At the GGA-PBE level, PdCoK₂F₆ (#11) shows a net magnetization of 0.00 μB/atom.